ordered Ba0.5Ca0.5 (P-3m1) / r2SCAN-L / volume per atom: 51.7 Å^3/atom
SnGe2 (P-3m1), -0.5% equibiaxial strain in (0001) / r2SCAN+SOC / volume per atom: 26.6 Å^3/atom
CsCdBi (P4/nmm) / DFT (r2SCAN) / volume per atom: 39.3 Å^3/atom
RbBa2SbO (P4/mmm) / hybrid DFT (HSE06) / volume per atom: 31.9 Å^3/atom